Computed values

Crystal & Symmetry & System & Functional & Remark & Result \\
\hline
F-terminated m-HfO$_{2}$($\bar{1}$11) (18.3 F nm⁻²) & - & F atom (in a molecule with no bond to the surface; bonded to Cl; F-Cl 1.63 Å) of intact adsorbed ClF3, coverage 0.76 × 10¹⁴ cm⁻² & PBEsol ΔSCF on r²SCAN+rVV10 geometries & not checked against measurements; the surface is metastable, as it has a lower form; partly dissociated, with a bond stretched by over 18%; a bond of the surface opens; less sure, as electrons probably drifted into a level that the hole pulls down & core-level F 1s binding-energy shift (relative to F bonded to Cl in gaseous ClF3, 1.71 Å from its heavy neighbour) 1.28 eV \\
clean (110)-oriented RuAl surface & - & F atom (bonded to Al and Ru of the surface) of reacted SF4 (split into FS (on Ru), F (on Al) and 2 × F (on Al and Ru)), coverage 1.00 × 10¹⁴ cm⁻² & RPBE ΔSCF on r²SCAN+rVV10 geometries & not checked against measurements; other products may be lower & core-level F 1s binding-energy shift (relative to F bonded to S in gaseous SF4, a mean over 4 such atoms, after adding the adsorbate-free surface's work function) -5.02 eV \\
Si(111), with one H on each top Si atom & - & F atom (in C2H2F3O2; bonded to C; one of 3 alike) of reacted CF3COOH (turned into C2H2F3O2 (with H from the slab, on Si)), coverage 0.87 per nm² & r²SCAN ΔSCF on r²SCAN+rVV10 geometries & not checked against measurements; other products may be lower & core-level F 1s binding-energy shift (relative to F bonded to C in gaseous CF3COOH) -1.75 eV; initial-state part of the F 1s shift (relative to F bonded to C in gaseous CF3COOH) -0.44 eV; final-state (screening) part of the F 1s shift (relative to F bonded to C in gaseous CF3COOH) -1.31 eV \\
amorphous SiO2 with 4.1 OH per nm² & - & F atom (in a molecule with no bond to the surface; bonded to C; F-C 1.36 Å; one of 2 alike) of intact adsorbed hexafluorobutadiene, coverage 0.69 per nm² & r²SCAN ΔSCF on r²SCAN+rVV10 geometries & not checked against measurements; one small patch, and a learned potential made the glass; the surface is metastable, as it has a lower form & core-level F 1s binding-energy shift (relative to F bonded to C in gaseous C4F6, F-C 1.35 Å) -0.67 eV; initial-state part of the F 1s shift (relative to F bonded to C in gaseous C4F6, F-C 1.35 Å) 0.18 eV; final-state (screening) part of the F 1s shift (relative to F bonded to C in gaseous C4F6, F-C 1.35 Å) -0.85 eV \\
bare Mo(110) & - & F atom (bonded to Ta, and to Mo of the surface; one of 3 alike) of intact adsorbed TaF5, coverage 0.89 per nm² & PBEsol ΔSCF on r²SCAN+rVV10 geometries & not checked against measurements; partly dissociated, with a bond stretched by over 18% & core-level F 1s binding-energy shift (relative to F bonded to Ta in gaseous TaF5, a mean over 5 such atoms, after adding the adsorbate-free surface's work function) -3.36 eV \\
unfunctionalized (10$\bar{1}$0) face of ZnO in the wurtzite structure & - & F atom (in F5W; bonded to W; F-W 1.87 Å) of the adsorbed product of the step WF6 → WF5* + F*, coverage 0.75 × 10¹⁴ cm⁻² & PBEsol ΔSCF on r²SCAN+rVV10 geometries & not checked against measurements; the product may have lower forms; less sure, as electrons probably drifted into a level that the hole pulls down & core-level F 1s binding-energy shift (relative to F bonded to W in gaseous WF6) -3.18 eV \\
clean Cu(111) & - & F atom (bonded to Ga, and to Cu of the surface; one of 2 alike) of intact adsorbed GaF3, coverage 1.14 × 10¹⁴ cm⁻² & r²SCAN ΔSCF on r²SCAN+rVV10 geometries & not checked against measurements & core-level F 1s binding-energy shift (relative to F bonded to Ga in gaseous GaF3, after adding the adsorbate-free surface's work function) -4.65 eV; initial-state part of the F 1s shift (relative to F bonded to Ga in gaseous GaF3, after adding the adsorbate-free surface's work function) -1.21 eV; final-state (screening) part of the F 1s shift (relative to F bonded to Ga in gaseous GaF3, after adding the adsorbate-free surface's work function) -3.44 eV \\
4H-SiC & - & vanadium replacing silicon complexed with fluorine in an interstitial position, 4H polytype, charge +2, on the Si site with 4 C at 1.88 to 1.89 Å, atom: F with 1 C at 1.46 Å and 1 V at 1.88 Å, part of the defect & PBEsol ΔSCF on r²SCAN geometries & such values missed their lab check, which had only other elements & core-level F 1s binding-energy shift (relative to F on C's site at charge +1) -0.08 eV \\
cubic Y$_{2}$O$_{3}$ & - & calcium replacing yttrium complexed with fluorine replacing oxygen, charge 0, on the Y site with 6 O at 2.28 Å, atom: F with 3 Y at 2.33 to 2.46 Å, 1 Ca at 2.43 Å and 4 O at 2.86 to 2.99 Å, part of the defect & HSE06 ΔSCF on r²SCAN geometries & such values missed their lab check, which had only other elements & core-level F 1s binding-energy shift (relative to F on O's site at charge +1) -0.47 eV \\
clean (10$\bar{1}$0)-oriented GaN surface & - & F atom (in F5W; bonded to W; F-W 1.88 Å) of the adsorbed product of the step WF6 → WF5* + F*, coverage 1.01 × 10¹⁴ cm⁻² & r²SCAN ΔSCF on r²SCAN+rVV10 geometries & not checked against measurements; the product may have lower forms; less sure, as electrons probably drifted into a level that the hole pulls down & core-level F 1s binding-energy shift (relative to F bonded to W in gaseous WF6) -3.90 eV; final-state (screening) part of the F 1s shift (relative to F bonded to W in gaseous WF6) -1.93 eV \\
hexagonal La2O3 & P-3m1 & F on O's site next to Si on La's site, charge +2, on the O site with 6 La at 2.73 Å, atom: F with 5 La at 2.55 to 2.87 Å and 6 O at 2.94 to 3.23 Å, part of the defect & HSE06 ΔSCF on r²SCAN geometries & such values missed their lab check, which had only other elements & core-level F 1s binding-energy shift (relative to F on O's site at charge +1) -0.27 eV \\
bare Pt(111) & - & F atom (in F5Mo; bonded to Mo; one of 5 alike) of the adsorbed product of the step MoF6 → MoF5* + F*, coverage 0.94 per nm² & PBEsol ΔSCF on r²SCAN+rVV10 geometries & not checked against measurements; the program warned about the relaxation's electronic state; the product may have lower forms; a charge-transfer final state, so the main line may lie higher & core-level F 1s binding-energy shift (relative to F bonded to Mo in gaseous MoF6, after adding the adsorbate-free surface's work function) -3.94 eV \\
bare Si$_{0.5}$Ge$_{0.5}$(100) slab with surface dimers buckled in a p(2 × 2) pattern & - & F atom (bonded to Si of the surface; F-surface Si 1.62 Å) of reacted XeF2 (split into Xe (with no bond to the surface) and 2 × F (on Si)), coverage 0.82 × 10¹⁴ cm⁻² & HSE06 ΔSCF on r²SCAN+rVV10 geometries & not checked against measurements; one random arrangement of the alloy; other products may be lower & core-level F 1s binding-energy shift (relative to F bonded to Xe in gaseous XeF2) -1.31 eV \\
MgO & Fm-3m & F on O's site next to Na on Mg's site, charge 0, atom: F with 5 Mg at 2.09 to 2.22 Å and 1 Na at 2.22 Å, part of the defect & HSE06 ΔSCF on r²SCAN geometries & such values missed their lab check, which had only other elements & core-level F 1s binding-energy shift (relative to F on O's site at charge +1) -0.59 eV \\
bixbyite Sc$_{2}$O$_{3}$ & - & fluorine replacing oxygen complexed with nitrogen replacing oxygen, charge 0, atom: F with 4 Sc at 2.15 to 2.33 Å and 4 O at 2.71 to 2.76 Å, part of the defect & PBEsol ΔSCF on r²SCAN geometries & such values missed their lab check, which had only other elements & core-level F 1s binding-energy shift (relative to F on O's site at charge +1) -0.37 eV \\
bare β-Si3N4(0001) & - & F atom (bonded to S; one of 5 alike) of intact adsorbed SF6, coverage 0.67 per nm² & HSE06 ΔSCF on r²SCAN+rVV10 geometries & not checked against measurements; the surface is metastable, as it has a lower form; at best metastable, as a reacted form is lower; less sure, as electrons probably drifted into a level that the hole pulls down & core-level F 1s binding-energy shift (relative to F bonded to S in gaseous SF6) -0.33 eV \\